First-principles data

According to DFT-r2SCAN, an O atom (bonded to 3 In at 2.04 to 2.16 Å) in amorphous InGaZnO_x (In/Ga/Zn molar ratio 3/1/1) (melt-quench model no. 3, without defects) (remark: such values missed their lab check; a learned potential made the glass) has a ¹⁷O quadrupole coupling constant (C_Q) of 2.96 MHz and an EFG asymmetry parameter η of 0.83.

According to LAK on r2SCAN geometries, an O atom (bonded to 2 Ga and 1 Zn; 3.03 Å from the defect) at an O vacancy (charge 0; the missing O was bonded to 1 In, 2 Ga and 1 Zn; nearest metals Ga at 1.5 Å, Ga at 1.7 Å, Zn at 2.2 Å, In at 2.4 Å and Ga at 3.5 Å) in InGaZnO$_{4}$ in the amorphous phase (remark: such values missed their lab check; a learned potential made the glass) has a ¹⁷O quadrupole coupling constant (C_Q) of 5.61 MHz.

According to DFT-r2SCAN, an O atom (bonded to 3 Ga at 1.82 to 2.03 Å) in indium gallium oxide (amorphous, 1 In per 2 Ga) (melt-quench model no. 1, without defects) (remark: such values missed their lab check; a learned potential made the glass) has a ¹⁷O quadrupole coupling constant (C_Q) of 5.20 MHz and an EFG asymmetry parameter η of 0.84.

At the HSE06 on r2SCAN geometries level, an O atom (bonded to 1 In and 3 Ga; 2.74 Å from the defect) at interstitial H (charge -1; as H on metal; nearest metals Ga at 1.6 Å, Zn at 1.8 Å, Ga at 3.0 Å, Ga at 3.3 Å and Zn at 3.4 Å) in amorphous InGaZnO_x (In/Ga/Zn molar ratio 1/3/2) (remark: such values missed their lab check; a learned potential made the glass; usually not the lowest form at this charge) shows a ¹⁷O quadrupole coupling constant (C_Q) of 1.14 MHz.

At the DFT-r2SCAN level, an O atom (bonded to 1 In, 1 Ga and 2 Zn; 3.90 Å from the defect) at an O vacancy holding one H (charge -1; as H on metal; the missing O was bonded to 1 Ga and 2 Zn; nearest metals Zn at 1.6 Å, Zn at 1.9 Å, Ga at 2.0 Å, Zn at 2.9 Å and Ga at 3.3 Å) in amorphous InGaZnO_x (In/Ga/Zn molar ratio 1/1/2) (remark: such values missed their lab check; a learned potential made the glass; it may ionize in a larger cell; metals trap two of the electrons, and in HSE06 such forms are almost never as stable as charge +1) shows a ¹⁷O quadrupole coupling constant (C_Q) of 2.78 MHz and an EFG asymmetry parameter η of 0.11.

According to HSE06 on r2SCAN geometries, an O atom (bonded to 4 In at 2.20 to 2.30 Å) in In$_{2}$O$_{3}$ in the amorphous phase (melt-quench model no. 3, without defects) (remark: such values missed their lab check; a learned potential made the glass) has a ¹⁷O quadrupole coupling constant (C_Q) of 3.72 MHz.

According to DFT-r2SCAN, an O atom (bonded to 2 In and 1 Zn at 1.95 to 2.13 Å) in amorphous InGaZnO_x (In/Ga/Zn molar ratio 2/1/1) (melt-quench model no. 7, without defects) (remark: such values missed their lab check; a learned potential made the glass) has a ¹⁷O quadrupole coupling constant (C_Q) of -2.57 MHz and an EFG asymmetry parameter η of 0.85.

At the LAK on r2SCAN geometries level, an O atom (bonded to 3 In and 1 Zn at 2.15 to 2.39 Å) in indium zinc oxide (amorphous, 5 In per 1 Zn) (melt-quench model no. 2, without defects) (remark: such values missed their lab check; a learned potential made the glass) shows a ¹⁷O quadrupole coupling constant (C_Q) of 1.62 MHz.

According to HSE06 on r2SCAN geometries, an O atom (bonded to 2 In and 1 Ga; 3.10 Å from the defect) at interstitial H (charge +1; as a hydroxyl; nearest metals Ga at 2.5 Å, In at 2.7 Å, Ga at 2.9 Å, Ga at 3.2 Å and In at 3.2 Å) in indium gallium oxide (amorphous, 3 In per 1 Ga) (remark: such values missed their lab check; a learned potential made the glass) has a ¹⁷O quadrupole coupling constant (C_Q) of 5.57 MHz.

According to LAK on r2SCAN geometries, an O atom (bonded to 2 In, 1 Ga and 1 Zn; 3.97 Å from the defect) at interstitial H (charge -1; as a hydroxyl; nearest metals Zn at 2.7 Å, Ga at 2.7 Å, Zn at 2.7 Å, In at 2.8 Å and In at 3.0 Å) in amorphous InGaZnO_x (In/Ga/Zn molar ratio 4/2/3) (remark: such values missed their lab check; a learned potential made the glass; metals trap two of the electrons, and in HSE06 such forms are almost never as stable as charge +1; includes a lasting rearrangement of the glass; the sign means little, as η is near 1) has a ¹⁷O quadrupole coupling constant (C_Q) of 1.25 MHz.

According to r2SCAN with semicore states, an O atom (bonded to 2 Ga and 1 Zn at 1.82 to 1.95 Å) in amorphous InGaZnO_x (In/Ga/Zn molar ratio 2/2/1) (melt-quench model no. 5, without defects) (remark: such values missed their lab check; a learned potential made the glass) has a ¹⁷O quadrupole coupling constant (C_Q) of 5.58 MHz.

According to HSE06 on r2SCAN geometries, an O atom (bonded to 3 In and 1 Ga; to 2 In and 1 Ga without the defect; 3.41 Å from the defect) at interstitial H (charge +1; as a hydroxyl; nearest metals In at 2.7 Å, Ga at 2.9 Å, In at 2.9 Å, Ga at 3.2 Å and Ga at 3.3 Å) in amorphous InGaZnO_x (In/Ga/Zn molar ratio 1/2/1) (remark: such values missed their lab check; a learned potential made the glass; includes a lasting rearrangement of the glass) has a ¹⁷O quadrupole coupling constant (C_Q) of -2.62 MHz.

At the LAK on r2SCAN geometries level, an O atom (bonded to 3 Zn; 3.35 Å from the defect) at an O vacancy (charge +2; the missing O was bonded to 2 Ga and 2 Zn; nearest metals Ga at 1.8 Å, Ga at 2.4 Å, Zn at 2.5 Å, Zn at 2.8 Å and Zn at 2.8 Å) in gallium zinc oxide (amorphous, 1 Ga per 1 Zn) (remark: such values missed their lab check; a learned potential made the glass; includes a lasting rearrangement of the glass) shows a ¹⁷O quadrupole coupling constant (C_Q) of 3.29 MHz.

At the r2SCAN with semicore states level, an O atom (bonded to 1 Ga and 2 Zn at 1.83 to 1.92 Å) in amorphous InGaZnO_x (In/Ga/Zn molar ratio 1/3/6) (melt-quench model no. 4, without defects) (remark: such values missed their lab check; a learned potential made the glass) shows a ¹⁷O quadrupole coupling constant (C_Q) of -4.48 MHz.

At the HSE06 on r2SCAN geometries level, an O atom (bonded to 1 In and 2 Zn; 2.90 Å from the defect) at an O vacancy holding one H (charge +1; as H on metal; the missing O was bonded to 1 In, 1 Ga and 1 Zn; nearest metals Ga at 1.8 Å, Zn at 2.0 Å, In at 2.5 Å, Zn at 3.3 Å and In at 3.8 Å) in amorphous InGaZnO_x (In/Ga/Zn molar ratio 5/1/6) (remark: such values missed their lab check; a learned potential made the glass) shows a ¹⁷O quadrupole coupling constant (C_Q) of 3.46 MHz.

At the r2SCAN with semicore states level, an O atom (bonded to 1 In and 2 Ga at 1.85 to 2.14 Å) in indium gallium oxide (amorphous, 1 In per 1 Ga) (melt-quench model no. 3, without defects) (remark: such values missed their lab check; a learned potential made the glass) shows a ¹⁷O quadrupole coupling constant (C_Q) of 5.71 MHz.

According to DFT-r2SCAN, an O atom (bonded to 1 In and 3 Zn; 3.38 Å from the defect) at an O vacancy (charge +2; the missing O was bonded to 3 In; nearest metals In at 1.9 Å, In at 2.1 Å, In at 2.6 Å, Zn at 2.9 Å and Zn at 3.3 Å) in amorphous In-Zn oxide (In:Zn = 1:1) (remark: such values missed their lab check; a learned potential made the glass) has a ¹⁷O quadrupole coupling constant (C_Q) of -2.15 MHz and an EFG asymmetry parameter η of 0.65.

According to HSE06 on r2SCAN geometries, an O atom (bonded to 1 In, 1 Ga and 2 Zn; 3.11 Å from the defect) at interstitial H (charge -1; as H on metal; nearest metals Zn at 1.6 Å, Ga at 1.8 Å, In at 3.0 Å, Zn at 3.5 Å and In at 3.5 Å) in amorphous InGaZnO_x (In/Ga/Zn molar ratio 2/1/2) (remark: such values missed their lab check; a learned potential made the glass; usually not the lowest form at this charge; includes a lasting rearrangement of the glass) has a ¹⁷O quadrupole coupling constant (C_Q) of -1.74 MHz.

According to LAK on r2SCAN geometries, an O atom (bonded to 1 In, 1 Ga and 1 Zn; to 1 In, 1 Ga and 2 Zn without the defect; 1.80 Å from the defect) at interstitial H (charge +1; as a hydroxyl; nearest metals In at 2.6 Å, In at 2.7 Å, In at 2.7 Å, Zn at 2.9 Å and Ga at 3.0 Å) in amorphous InGaZnO_x (In/Ga/Zn molar ratio 3/1/2) (remark: such values missed their lab check; a learned potential made the glass; the structure isn't a minimum in HSE06) has a ¹⁷O quadrupole coupling constant (C_Q) of 3.77 MHz.

According to r2SCAN with semicore states, an O atom (bonded to 3 In at 2.04 to 2.15 Å) in amorphous InGaZnO_x (In/Ga/Zn molar ratio 4/1/1) (melt-quench model no. 1, without defects) (remark: such values missed their lab check; a learned potential made the glass) has a ¹⁷O quadrupole coupling constant (C_Q) of 5.29 MHz.

According to DFT-r2SCAN, an O atom (bonded to 4 Ga; 2.20 Å from the defect) at an O vacancy holding one H (charge -1; as H on metal; the missing O was bonded to 3 Ga; nearest metals Ga at 1.8 Å, Ga at 1.9 Å, Ga at 2.4 Å, Ga at 3.3 Å and Ga at 3.6 Å) in amorphous Ga2O3 (remark: such values missed their lab check; a learned potential made the glass; metals trap two of the electrons, and in HSE06 such forms are almost never as stable as charge +1) has a ¹⁷O quadrupole coupling constant (C_Q) of 2.89 MHz and an EFG asymmetry parameter η of 0.55.